First-principles data

r²SCAN+U gives Fe2O7Ta2 [C2/m] a mean Bader charge on iron atoms of 1.53 e, a mean Bader charge on tantalum atoms of 2.92 e and a mean Bader charge on oxygen atoms of -1.27 e.

r²SCAN+U predicts that ClCoO6Se2Sm [P-1] has a mean Bader charge on samarium atoms of 2.30 e, a mean Bader charge on cobalt atoms of 1.42 e, a mean Bader charge on selenium atoms of 2.08 e, a mean Bader charge on chlorine atoms of -0.71 e and a mean Bader charge on oxygen atoms of -1.19 e.

r2SCAN gives IrZn7 [Fm-3m] a mean Bader charge on iridium atoms of -1.04 e and a mean Bader charge on zinc atoms of 0.15 e.

r²SCAN+rVV10 gives BaLuAgSe3 [Cmcm] a mean Bader charge on silver atoms of 0.12 e, a mean Bader charge on barium atoms of 1.46 e, a mean Bader charge on lutetium atoms of 1.93 e and a mean Bader charge on selenium atoms of -1.17 e.